{"formula": "C16 Zr2Ni", "sg": "I4/mcm", "case": "interstitial H", "xc": "DFT (r2SCAN)", "binding energy of a single interstitial H atom [eV]": 0.73, "excess volume of the cell with one added H atom over the pristine cell [Å³]": 2.9, "net cell magnetic moment change ΔM for one added H atom [Bohr magnetons]": 0.00}